Calculated properties

- EuNi2 [P63/mmc]: r²SCAN calculated density 9.40 g/cc, energy above the convex hull of competing phases 27 meV atom⁻¹, cohesive energy of the solid 3.95 eV atom⁻¹, density of states at the Fermi level 1.26 per eV per atom
- Cs2NiCl6 [Fm-3m]: PBE calculated band gap 0.81 eV
- RhPSe [#198]: DD-r2SCANH with spin-orbit coupling calculated band gap 1.64 eV
- Cs2PbCuCl6 [I4/mmm]: a test of r2SCAN+rVV10's magnetic order (no splitting calculated) HSE06 mean altermagnetic band splitting 0.000 eV
- AlAsO₃ [#148]: r2SCAN+rVV10 area-normalized exfoliation energy 15.5 meV/Å^2
- Pt₂TiGa [#194]: r²SCAN calculated density 13.18 g/cc, energy above the convex hull of competing phases -3 meV atom⁻¹, cohesive energy of the solid 5.62 eV atom⁻¹, density of states at the Fermi level 0.48 per eV per atom
- FeTe [Cmme]: r2SCAN linear response magnon band width W_mag (linear-response method) 247 meV, Weiss temperature from linear-response exchange parameters -629 K, spin-wave velocity (linear response) 73.4 km/s; vs expt.: FeTe (tetragonal, between PbO (B10) and Cu2Sb (C38) types, P4/nmm): Curie-Weiss temperature -130 K (nominal formula, actual composition near FeTe0.9, magnetic susceptibility)
- CuNiO(SO₄) [#12]: r2SCAN+U volume 12.0 Å^3/atom
- CuBeInS3 [P21]: r²SCAN volume 18.6 Å^3/atom
- Ti₂WAl [#139]: r²SCAN calculated density 8.00 g/cc, energy above the convex hull of competing phases 29 meV atom⁻¹, cohesive energy of the solid 5.50 eV atom⁻¹, density of states at the Fermi level 0.72 per eV per atom
- Mn₄OF₆ [#137]: r²SCAN volume 11.9 Å^3/atom
- PaCl4F [P-1]: r2SCAN+rVV10 K_0 11 GPa
- MgIn₂Br₄ [#227]: PBE volume 37.6 Å^3/atom
- MgRh₃B [#221]: r²SCAN volume 13.5 Å^3/atom
- Cs2Ca(O2)2 [I41/amd]: r²SCAN calculated density 4.56 g/cc, energy above the convex hull of competing phases 205 meV atom⁻¹, cohesive energy of the solid 3.55 eV atom⁻¹
- Mn₂VO₆ [#2]: r2SCAN+U volume 11.8 Å^3/atom